formula; system; functional; remark; result
elementary step RuHCl(CO)3* + H* → RuCl(CO)3* + H2* on Al/Ru-terminated RuAl(110); -; RPBE//rev-vdW-DF2; only an estimate, as no saddle converged; transition-state energy relative to the separately adsorbed reactants 1.05 eV
reaction Ru(acac)2(CO)2* + H* → Ru(acac)(CO)2* + Hacac* on Ru(10-15) precovered with 8.9 H per nm²; 1.69 nm² cell, Hacac: acetylacetone (enol), acac: acetylacetonate; r²SCAN+rVV10//rev-vdW-DF2; "the same calculation in rev-vdW-DF2 missed its lab check on clean surfaces' barriers; DFT didn't follow the whole path"; transition-state energy relative to the separately adsorbed reactants 1.11 eV
the reaction SiBr* + H* → HBr* + Si* on W(110); -; RPBE//rev-vdW-DF2; only an estimate, as no saddle converged; transition-state energy relative to the separately adsorbed reactants 2.26 eV
conversion of Rh(acac)* and H* into Rh* and Hacac* on an Rh(100) slab; Hacac: acetylacetone (enol), acac: acetylacetonate; r²SCAN+rVV10//rev-vdW-DF2; the same calculation in rev-vdW-DF2 missed its lab check; transition-state energy relative to the separately adsorbed reactants 1.32 eV
reaction Ni(tmeda)Cl* + AlH(CH3)2Cl* → Ni(tmeda)(CH3)Cl* + AlH(CH3)Cl* on Al-terminated Ni2Al3(10-11); tmeda: tetramethylethylenediamine; r²SCAN+rVV10//rev-vdW-DF2; "the same calculation in rev-vdW-DF2 missed its lab check; the barrier may be far too high, as the path may not begin at the reactant's lowest pose"; transition-state energy relative to the separately adsorbed reactants 2.06 eV
reaction AlH(CH3)2Cl* + Cu* → Al(CH3)2Cl* + CuH* on Al/Cu-terminated η2-CuAl(001) (axes b < c < a); -; RPBE//rev-vdW-DF2; "the saddle is only one stage's, and another may be higher; DFT didn't follow the whole path"; transition-state energy relative to the separately adsorbed reactants 0.66 eV
conversion of adsorbed CCHCHCHCHC and adsorbed oxygen into adsorbed CCHCHCHCC and adsorbed OH on Ir(100); -; RPBE//rev-vdW-DF2; -; transition-state energy relative to the separately adsorbed reactants 1.10 eV
the reaction H2* + Cl* → HCl* + H* on Si-terminated tetragonal MoSi2(112) precovered with 8.1 Cl per nm²; 1.24 nm² cell; rev-vdW-DF2; "this method missed its lab check on clean surfaces' barriers; the surface itself rearranges; the layer rearranges into a lower form than its reference; the layer has a lower arrangement that the search missed; may include a further rebuilding of the surface"; "transition-state energy relative to the separately adsorbed reactants 1.28 eV; activation energy of the reverse reaction from the separately adsorbed products 1.33 eV"
elementary step Al(CH3CH(CH2)CH3)2* + ZrCl4* → Al(CH3CH(CH2)CH3)2Cl* + ZrCl3* over the Al-terminated D023 ZrAl3(110) slab; -; r²SCAN+rVV10//rev-vdW-DF2; "the same calculation in rev-vdW-DF2 missed its lab check; further bonds break past the saddle"; transition-state energy relative to the separately adsorbed reactants 1.12 eV